Simulation summary

Calculations on a complex of a missing O atom and Y incorporated on the La sublattice in hexagonal La$_2$O$_3$ (P$\bar{3}$m1, No. 164) (charge +1, spin 1/2, on the O site with 6 La at a mean 2.73 Å, about Cs symmetry, nucleus: La with 7 O at 2.35 to 2.78 Å, 6.14 Å from the atom with the most spin, mean of 2 alike) with r²SCAN on HSE06 geometries (remark: the isotropic part lacks core polarization) yield an isotropic hyperfine constant a$_{iso}$ of ¹³⁹La of 12.0 MHz and an axial component T of the ¹³⁹La A-tensor (A∥ = a$_{iso}$ + 2T) of 0.20 MHz.